DFT results

Q: What does PBEsol give for Pb$_3$SnSe$_2$Te$_2$ in #8?
A: The G$_{Hill}$ is 27.26 GPa, the polycrystalline Young's modulus (Hill) is 68.64 GPa, the isotropic Poisson ratio (VRH) is 0.259, the longitudinal wave velocity of the polycrystalline aggregate is 3.255 km s⁻¹ and the S-wave velocity of the polycrystalline material is 1.856 km s⁻¹.